Calculated properties

According to ωB97M-V//ωB97X-D3(BJ), the protolysis of Ru(Et)Cp(CO)2 with CH3SH in the gas phase, yielding Ru(C2H5)(CH3S)(CO)2 + CpH has an Eckart-barrier tunneling enhancement factor at the highest saddle point at 100 °C of 1, an Eckart-barrier tunneling enhancement factor at the highest saddle point at 200 °C of 1, an Eckart-barrier tunneling enhancement factor at the highest saddle point at 300 °C of 1 and an Eckart-barrier tunneling enhancement factor at the highest saddle point at 400 °C of 1.
According to HSE06 ΔSCF on r2SCAN+rVV10 geometries, an O atom (bonded to Mo, and to Ti of the surface) of intact adsorbed MoO2Cl2 on TiO2(001) (anatase, hydroxylated, terminal OH at 4.7 nm⁻²) (areal coverage of 0.78 per square nanometer) (remark: not checked against measurements; the real surface's full reconstruction is left out) has an O 1s core-level shift (CLS) from the line of O bound to Mo in gas-phase MoO2Cl2 of -1.48 eV.
At the harmonic transition-state theory on RPBE//rev-vdW-DF2 level, the reaction CoH(tmeda)Cl* → Co(tmeda)Cl* + H* on Co(0001) (tmeda: tetramethylethylenediamine) (remark: a pose with a barely broken bond is lower; only an estimate, as no saddle converged) shows a log10 of the reverse rate constant in s⁻¹ at 300 °C, per site at unit coverages of 9.1.
At the r2SCAN level, a Ga atom (bonded to 5 O; 2.68 Å from the defect) at interstitial H (charge -1; as a hydroxyl; nearest metals Ga at 2.5 Å, Zn at 2.5 Å, Zn at 2.6 Å, Ga at 2.7 Å and In at 2.9 Å) in amorphous phase of In-Ga-Zn-O with 1:3:2 cation stoichiometry (remark: not checked against measurements; a learned potential made the glass; metals trap two of the electrons, and in HSE06 such forms are almost never as stable as charge +1; includes a lasting rearrangement of the glass; without the cell's charged background, about 0.2 eV higher per unit of positive charge; with the core hole its sign may differ) shows a Ga 1s binding energy shift without final-state effects, relative to the Ga average in the defect-free film of -0.16 eV and an initial-state ΔBE(Ga 1s) vs. the same atom without the defect of 0.14 eV.